At the PBEsol level, the (010) surface of ScZnSn (space group Pnma) (6.4 Å film) shows a density of states within about 0.2 eV of the Fermi energy of 0.640 states/eV per atom.
At the rVV10 level, Sn3GeS4Se4 (space group P222) shows a formation energy from the elements of -0.3 eV/atom.